Mg(NO3)2·2H2O (P21/c): calculated and measured properties

Formation energy: measured: -336.8 kcal/mol for Mg(NO3)2(H2O)2, or -0.9737 eV/atom (formation enthalpy, 298 K); -336.62 kcal/mol for Mg(NO3)2(H2O)2, or -0.97317 eV/atom (formation enthalpy, 298 K); -1409 kJ/mol for Mg(NO3)2(H2O)2, or -0.9736 eV/atom (formation enthalpy); -1468.4 kJ/mol for Mg(NO3)2(H2O)2, or -1.0146 eV/atom (formation enthalpy, 298 K) | calculated: r2SCAN+rVV10 -1.047 eV/atom
Density: measured: 2.0256 g/cm³ (298 K); 2.03 g/cm³ | calculated: r2SCAN+rVV10 2.16 g/cm³